CdK2SiSe4 (I-4) (uniaxially strained by +1.5% along [110], zero transverse strain) was studied in HSEsol, where its calculated Eg (direct) equals 2.780 eV.